DFT results

Task: estimate the DFT-PBE result for orthorhombic WMo3Se4Te4 (Imm2, no. 44) (+2.25% biaxial strain parallel to (010)).
Answer: electron band mass 0.65 m₀